First-principles data

Pt2S2Se3SnTe (Cm) / DFT-LDA (remark: doubtful: it includes the strain energy of another functional's geometry) / energy of mixing from SnPt2S2Se4 and SnPt2S2Te4 in the C2/m structure: -4.356 meV/atom